Q: What does HSE06 give for YPt2Ge2 (space group P4/nmm) (at 6 GPa)?
A: The V/N is 17 Å³ per atom.

Q: What does r2SCAN give for LiP$_{3}$O$_{8}$ (space group C2/m, no. 12)?
A: The average Li-site bond length (2 nearest neighbors) is 1.838 angstrom.

Task: estimate the PBEsol result for ordered Sn$_{0.375}$Ge$_{0.625}$S (space group Cm, no. 8) (Cm atomic arrangement with 12% mixed pairs).
Answer: total energy with respect to the Cm configuration with 25% unlike-atom pairs -0.241 meV/atom

Task: estimate the HSE06 result for MgTiRh4Zn2 (space group P4/mmm) (P4/mmm order with 100% unlike pairs).
Answer: calculated energy band gap 0.0 eV